CrO(PO₄) (space group Cc, monoclinic) / r2SCAN+U / average Bader charge of Cr: 2.21 e / average Bader charge of P: 3.90 e / average Bader charge of O: -1.22 e
CaCuO2 (space group Cmmm) / DFT-HSE06 / calculated direct band gap: 0.93 eV
Ti₄VGa₃ (space group I4/mcm, tetragonal) / DFT-r2SCAN / stiffness matrix element C11: 254 GPa / stiffness matrix element C12: 79.0 GPa / stiffness matrix element C13: 63.1 GPa / stiffness matrix element C33: 227 GPa / stiffness matrix element C44: 61.2 GPa / stiffness matrix element C66: 106 GPa
NdZn₂ (space group Imma, orthorhombic) / DFT-r2SCAN / DOS at E_F: 0.82 per eV per atom
YNi₃Rh₂ (space group Cmmm, orthorhombic) / DFT-r2SCAN / imaginary part of the interband dielectric function at 0.5 eV: 99 / imaginary part of the interband dielectric function at 0.75 eV: 75 / imaginary part of the interband dielectric function at 1 eV: 60 / imaginary part of the interband dielectric function at 1.25 eV: 38 / imaginary part of the interband dielectric function at 1.5 eV: 31 / imaginary part of the interband dielectric function at 2 eV: 25
Y8GeTe4S3 (space group R-3m) / r2SCAN+rVV10 / DOS at E_F: 0.41 per eV per atom
YTeSe (space group Immm, orthorhombic) / r2SCAN+rVV10 / calculated bandgap energy: 0.00 eV
LaCoRuP₂ (space group I-4m2, tetragonal) / DFT-r2SCAN / DOS at E_F: 0.37 per eV per atom
Fe4Al3Si (space group P4/mmm) / DFT-r2SCAN / d_NN(Fe–Si): 2.35 Å / d_NN(Fe–Al): 2.43 Å
Sr₆PtZn (space group P-31c, trigonal) / DFT-r2SCAN / average QTAIM atomic volume of Sr: 37.5 Å³ / average QTAIM atomic volume of Pt: 63.9 Å³ / average QTAIM atomic volume of Zn: 72.6 Å³
La₅Bi₄Sb (space group I4/m, tetragonal) / r2SCAN+rVV10 / 5d orbital population per La atom (occupied states): 1.9 / 4f orbital population per La atom (occupied states): 0.2 / lanthanum 4f band centre (filled states only, Fermi level at zero): -1.15 eV / 6s orbital population per Bi atom (occupied states): 1.6 / bismuth 6s band centre (filled states only, Fermi level at zero): -10.18 eV / 6p orbital population per Bi atom (occupied states): 3.7
Y₂Ni₄RhGa₃ (space group P-4m2, tetragonal) / DFT-r2SCAN / heat of formation: -0.56 eV per atom